alpha-TeVO4 (P21/c), +1.5% biaxial strain in the (100) plane by DFT (r2SCAN) → magnetic moment 0.2 μ_B/atom
rhombohedral Co3PO7 (R3m) by SevenNet-0 (machine-learned potential) (remark: not the ground state) → Hill-averaged shear modulus G_H 18.75 GPa, isotropic Young's modulus in the Voigt–Reuss–Hill (VRH) scheme 51.42 GPa, second-order elastic constant C11 89.82 GPa, second-order elastic constant C12 51.34 GPa, second-order elastic constant C13 50.25 GPa, second-order elastic constant C33 117.4 GPa
tetragonal NbW2Mo4 (I4mm) by DFT (r2SCAN) → electronic DOS in a window of about ±0.2 eV centered on the Fermi energy 0.418 states/eV per atom
POCl3 (Pmn21) by MACE-MPA-0+D3(BJ) (machine-learned potential) (remark: doubtful: it relaxed to a cell whose proportions differ from the given one's by over 8%; without LO-TO splitting) → maximum zone-center phonon frequency (no LO-TO splitting) 1195 cm^-1
trigonal Zr3Se2Te4 (P-3m1), (0001) in-plane biaxial strain of -0.75% by rVV10 → electronic DOS in a window of about ±0.2 eV centered on the Fermi energy 0.314 states/eV per atom, E(ε) − E(0) 0.858 meV per atom, direction-averaged in-plane stress σ_ip (positive for tension) -0.593 GPa
trigonal BaHfNb2O8 (P-3m1) by hybrid DFT (HSE06) → calculated E_g^dir 6.022 eV
monoclinic ordered InBr0.8I0.2 (C2/m), sheared by +3.6% between the [001] and [010] axes by WC → calculated bandgap 0.9 eV
orthorhombic Ta2CoIrGe2 (Pmc21), (100) in-plane biaxial strain of +2.4% by DFT (r2SCAN) → atomic volume 15 A^3/atom
cubic Ni4SnSiO8 (F-43m), parallel spins by DFT (r2SCAN) → calculated bandgap 1.9 eV
AgZn5 (Cmmm), -2.25% uniaxial strain along [010], other dimensions held by DFT (r2SCAN) → average distance from each atom to its closest neighbor 2.677 Å, shortest Zn–X distance (X in the first shell) 2.653 Å, largest Zn–ligand distance in the first coordination shell 2.768 Å
orthorhombic Mg2AgBr5 (Cmcm) by DFT-LDA → atomic volume 26 A^3/atom
trigonal Zr3NbAl2C2 (P3m1) by LAK → electronic DOS in a window of about ±0.2 eV centered on the Fermi energy 0.357 states/eV per atom